Calculated properties

amorphous InGaZnO4 (cooled at 270 K/ps), O atom (bonded to 2 In and 1 Ga; 3.37 Å from the defect) at interstitial H (charge +1; as a hydroxyl; nearest metals Ga at 2.4 Å, Ga at 2.6 Å, In at 2.7 Å, In at 2.8 Å and Ga at 2.9 Å) by LAK on r2SCAN geometries (remark: such values missed their lab check; a learned potential made the glass) => quadrupole coupling C_Q of ¹⁷O 2.71 MHz